Computed values

DFT-PBEsol gives CaC2 in P42/mnm a theoretical energy band gap of 1.7 eV.
DFT-HSE06 gives LaPtNAs in P4/nmm a theoretical energy band gap of 0.0 eV.
DFT-HSE06 gives BeO in I4/m a theoretical energy band gap of 8.4 eV. Measurements on BeO (P63mc) find a band gap of 10.6 eV.
rSCAN gives MgScIrSn in F-43m a theoretical energy band gap of 0.8 eV.
DFT-HSE06 predicts that Ga3PAs2 in P3m1 (+1.5% uniaxial deformation along [0001]) has a theoretical energy band gap of 1.6 eV.
DFT-HSE06 gives BaSrSbI in R3m a theoretical energy band gap of 1.7 eV.
HLE17 gives NaRuF6 in P312 a theoretical energy band gap of 2.2 eV.
DFT-HSE06 predicts that Cd3SeTe2 in Imm2 has a theoretical energy band gap of 1.4 eV.
DFT-HSE06 gives HgInI in F-43m a theoretical energy band gap of 2.0 eV.
AM05 predicts that cubic BaNbO3 has a theoretical energy band gap of 0.0 eV.
DD-RSH-CAM predicts that Al4CO4 in Cmc21 (+1% uniaxial deformation along [010]) has a theoretical energy band gap of 6.7 eV.
DFT-r2SCAN predicts that YMo5 in P4/mmm (in the ScMo5 lattice) has a theoretical energy band gap of 0.0 eV.